Q: What does G0W0 with spin-orbit coupling give for orthorhombic ZrLu₂O₅ [Cmcm]?
A: The computed bandgap energy is 6.10 eV.

Q: What does HSE06 give for monoclinic BiSiAsO₅ [P2₁]?
A: The computed bandgap energy is 4.99 eV.